vdW-DF-C09 predicts that CaMnWO6 [#149] has a net magnetic moment μ of 0.3 μB/atom.

DD-RSH-CAM predicts that C4H12Br4FeN [#216] has a net magnetic moment μ of 0.2 μB/atom.

PBEsol predicts that PtRhCo8 [#83] ((001) biaxial strain, ε_∥ = +3%, ε_⊥ = 0) has a net magnetic moment μ of 1.5 μB/atom.

BEEF-vdW predicts that Nb8CuNi3Ag12 [#166] has a net magnetic moment μ of 0.4 μB/atom.